Computed values

* GaAlAs2 in Pmc2_1: r²SCAN+D3(BJ) computed electronic band gap 1.51 eV
* CoCuAl4 in P4/mmm: LDA (VWN) computed electronic band gap 0.00 eV
* KAlTe2 in I4/mcm, (101)-oriented surface, 10.7 Å film: HSE06@PBE computed electronic band gap 2.65 eV
* SiO2 (silicon(IV) oxide) in Cc, (010)-oriented surface, 8.7 Å film: HSE06@PBE computed electronic band gap 3.66 eV [experiment: bulk SiO2 (phase not stated): band gap 9.0 eV (300 K)]